Simulation summary

At the RPBE on rescaled r²SCAN geometries level, an excess oxygen atom in a-W2C (in one cell, at the highest saddle of the easiest endless path, with nearby atoms W 1.95, W 1.99, W 2.07, W 2.38, W 2.47 Å away, without zero-point energy) (remark: not checked against measurements; for H in metallic glasses such barriers are mostly above the measured ones; a learned potential made the glass) shows an activation energy of permeation (per atom, from triplet O2 gas) of 0.77 eV and an activation energy of diffusion of 2.12 eV.